DFT results

bare Pt(111), C atom (in CH2O; bonded to 2 H and O, and to Pt of the surface) of the adsorbed product of the step OMe* → H2C=O* + H* (earlier: OMe is adsorbed alone), coverage 0.94 per nm² / r²SCAN+rVV10 (remark: the program warned about the relaxation's electronic state; the product may have lower forms) / bond distance R(C–H): 1.09 angstrom / bond distance R(C–O): 1.38 angstrom / carbon–platinum bond distance to the surface: 2.06 angstrom / height above the topmost non-hydrogen atom of the adsorbate-free surface: 1.9 angstrom
bare Cu(111) surface, C atom (bonded to 3 H and N; one of 3 alike) of intact adsorbed AlH3(NMe3), at a coverage of 1.14/nm² / r²SCAN+rVV10 (remark: at best metastable, as a reacted form is lower) / bond distance R(C–H): 1.09 angstrom / bond distance R(C–N): 1.48 angstrom / height above the topmost non-hydrogen atom of the adsorbate-free surface: 4.4 angstrom
Si(100)-(2×1), with one OH and one H on each dimer, and every OH on the same side of the row, C atom (in a molecule with no bond to the surface; bonded to 3 H and Si; one of 6 alike) of intact adsorbed SiMe3(NHSiMe3), coverage 0.85 per nm² / r²SCAN+rVV10 (remark: the surface is metastable, as it has a lower form) / bond distance R(C–H): 1.09 angstrom / bond distance R(C–Si): 1.87 angstrom / height above the topmost non-hydrogen atom of the adsorbate-free surface: 3.9 angstrom
clean TiN(100) surface, C atom (bonded to H, 2 C and Hf; one of 10 alike) of intact adsorbed HfCp2Cl2, at a coverage of 0.86/nm² / r²SCAN+rVV10 / bond distance R(C–H): 1.08 angstrom / min. C-C bond distance: 1.41 angstrom / length of the longest carbon–carbon bond: 1.42 angstrom / bond distance R(C–Hf): 2.49 angstrom / height above the topmost non-hydrogen atom of the adsorbate-free surface: 5.4 angstrom
bare Rh(111) surface, C atom (bonded to H and 2 C, and to Rh of the surface; one of 4 alike) of intact adsorbed HfCp(NMe2)3, at a coverage of 1.01/nm² / r²SCAN+rVV10 (remark: partly dissociated, with a bond stretched by over 18%) / bond distance R(C–H): 1.09 angstrom / min. C-C bond distance: 1.45 angstrom / length of the longest carbon–carbon bond: 1.49 angstrom / carbon–rhodium bond distance to the surface: 2.19 angstrom / height above the topmost non-hydrogen atom of the adsorbate-free surface: 2.0 angstrom
bare Mo(110) surface, C atom (in C14H20HfO; bonded to H, 2 C and Hf, and to Mo of the surface) of reacted Hf(MeCp)2Me(OMe) (rearranged), at a coverage of 0.65/nm² / r²SCAN+rVV10 (remark: other products may be lower) / bond distance R(C–H): 1.11 angstrom / min. C-C bond distance: 1.42 angstrom / length of the longest carbon–carbon bond: 1.43 angstrom / bond distance R(C–Hf): 2.55 angstrom / carbon–molybdenum bond distance to the surface: 2.67 angstrom / height above the topmost non-hydrogen atom of the adsorbate-free surface: 2.8 angstrom
bare α-Al2O3(1-102), C atom (bonded to 2 H, O and C) of intact adsorbed EtOH, coverage 0.82 per nm² / r²SCAN+rVV10 / bond distance R(C–H): 1.09 angstrom / bond distance R(C–O): 1.44 angstrom / bond length d(C-C): 1.51 angstrom / height above the topmost non-hydrogen atom of the adsorbate-free surface: 2.5 angstrom
bare W(110) surface, C atom (bonded to H and 2 C, and to W of the surface; C-C 1.48 to 1.49 Å, C-surface W 2.22 Å) of intact adsorbed Mo(C6H6)2, at a coverage of 0.88/nm² / r²SCAN+rVV10 (remark: partly dissociated, with a bond stretched by over 18%) / bond distance R(C–H): 1.09 angstrom / height above the topmost non-hydrogen atom of the adsorbate-free surface: 2.3 angstrom
clean Cu2O(111) surface, C atom (in C2H5Zn; bonded to 2 H, C and Zn) of reacted ZnEt2 (split into C2H5Zn (on Cu and O) and C2H5O (with O from the slab, with no bond to the surface)), at a coverage of 0.81/nm² / r²SCAN+rVV10 (remark: another termination may be more stable; the surface is metastable, as it has a lower form; includes a rearrangement of the slab; other products may be lower) / bond distance R(C–H): 1.09 angstrom / bond length d(C-C): 1.53 angstrom / bond distance R(C–Zn): 1.95 angstrom / height above the topmost non-hydrogen atom of the adsorbate-free surface: 2.4 angstrom
ZnO(10-10) (wurtzite), hydroxylated, with 3.0 terminal OH/nm², 3.0 bridging OH/nm² and 3.0 H2O/nm², C atom (in C2H5Zn; bonded to 3 H and C) of the adsorbed product of the step O-H* + ZnEt2 → O-ZnEt* + C2H6, at a coverage of 0.75/nm² / r²SCAN+rVV10 (remark: the product may have lower forms) / bond distance R(C–H): 1.09 angstrom / bond length d(C-C): 1.53 angstrom / height above the topmost non-hydrogen atom of the adsorbate-free surface: 2.9 angstrom
clean monoclinic ZrO2(-111) slab, C atom (in C12H29N3Ta; bonded to 2 H, N and C; one of 4 alike) of reacted Ta(NtBu)(NEt2)3 (split into C12H29N3Ta (on O and Zr) and C4H10N (on Zr)), at a coverage of 0.56/nm² / r²SCAN+rVV10 (remark: other products may be lower) / bond distance R(C–H): 1.10 angstrom / bond distance R(C–N): 1.47 angstrom / bond length d(C-C): 1.52 angstrom / height above the topmost non-hydrogen atom of the adsorbate-free surface: 3.0 angstrom
OH-terminated m-HfO2(-111) (terminal OH: 2.3 nm⁻², bridging OH: 2.3 nm⁻²), C atom (bonded to 3 H and O; C-O 1.39 Å) of intact adsorbed Ti(OMe)4, at a coverage of 0.76/nm² / r²SCAN+rVV10 (remark: a bond of the surface opens) / bond distance R(C–H): 1.09 angstrom / height above the topmost non-hydrogen atom of the adsorbate-free surface: 3.8 angstrom